{"compound": "In2SeS", "space_group": "P63mc", "method": "DFT-LDA", "electron band mass [m₀]": 0.08}
{"compound": "WP", "space_group": "P-6m2", "system": "neutral P-on-W antisite, 36-atom cell", "method": "DFT (PBEsol)", "near-Fermi-level density of states (DOS, window half-width ≈ 0.4 eV) [states/eV per atom]": 0.413}
{"compound": "Br5Ca2ClCs2", "space_group": "I4/mmm, no. 139", "method": "PET-OMat-S+D3(BJ) (machine-learned potential)", "bulk modulus B_0 [GPa]": 22}
{"compound": "CoSiTi", "space_group": "Pnma, no. 62", "system": "(010) face, 3.7 Å thick film", "method": "DFT (PBEsol)", "work function Φ [eV]": 4.50}
{"compound": "GePb", "space_group": "F-43m, no. 216", "system": "(110) face, 11.4 Å thick film", "method": "DFT (PBE)", "E_surf [J/m²]": 0.50}
{"compound": "OSn", "space_group": "Pmn21, no. 31", "system": "free-standing 2D crystal, 1L", "method": "HSEsol", "calculated E_g^dir [eV]": 3.693, "experiment": "bulk OSn (P4/nmm): smallest direct gap = 2.27 eV"}
{"compound": "MgS3Zn2", "space_group": "Cc, no. 9", "method": "HSE06@PBE", "calculated VBM–CBM gap [eV]": 3.88}
{"compound": "Al2Co2Ti", "space_group": "I4mm, no. 107", "method": "DFT (PBE)", "remark": "doubtful: it includes the strain energy of another functional's geometry", "enthalpy of formation [eV atom⁻¹]": -0.44}
{"compound": "HfS2TaTe2", "space_group": "P2/m, no. 10", "system": "free-standing 2D crystal, 3L", "method": "r2SCAN+rVV10", "near-Fermi-level density of states (DOS, window half-width ≈ 0.2 eV) [states/eV per atom]": 0.474}
{"compound": "Ga3AlAs4", "space_group": "Cm", "system": "neutral Ga vacancy (site 1 of 3), 32-atom cell, from the pure elements", "method": "r2SCAN+D3(BJ)", "remark": "doubtful: it includes the strain energy of another functional's geometry", "formation energy [eV]": 4.05}
{"compound": "AgAs2NiSr", "space_group": "I-4m2, no. 119", "system": "neutral antisite arsenic on the silver sublattice, (001)-oriented, in-plane biaxial strain of +2%, supercell size 25 atoms", "method": "r2SCAN+rVV10", "near-Fermi-level density of states (DOS, window half-width ≈ 0.4 eV) [states/eV per atom]": 0.396}
{"compound": "Sc3AlN4", "space_group": "I4/mmm", "system": "(100) surface, 11.0 Å film", "method": "DFT (PBEsol)", "electron affinity χ [eV]": 3.31}
{"compound": "GeSi3TaW", "space_group": "P4mm, no. 99", "method": "DFT (PBEsol)", "near-Fermi-level density of states (DOS, window half-width ≈ 0.4 eV) [states/eV per atom]": 0.237}
{"compound": "LuN2Y", "space_group": "P4/mmm, no. 123", "method": "DFT-LDA", "remark": "doubtful", "G_H [GPa]": 144.7, "Hill-averaged Young's modulus [GPa]": 347.2, "Poisson's ratio (Voigt–Reuss–Hill average)": 0.200, "polycrystalline longitudinal sound velocity [km s⁻¹]": 6.520, "polycrystalline transverse sound velocity [km s⁻¹]": 3.992, "θ_D from elastic constants [K]": 553.1}
{"compound": "NiZr2", "space_group": "I4/mcm, no. 140", "system": "(101) face, 10.0 Å thick film", "method": "DFT (PBE)", "near-Fermi-level density of states (DOS, window half-width ≈ 0.2 eV) [states/eV per atom]": 1.139}
{"compound": "HfN4Sc3", "space_group": "Pm-3m, no. 221", "method": "r2SCAN meta-GGA", "polycrystalline transverse sound velocity [km s⁻¹]": 5.236, "θ_D from elastic constants [K]": 764.5}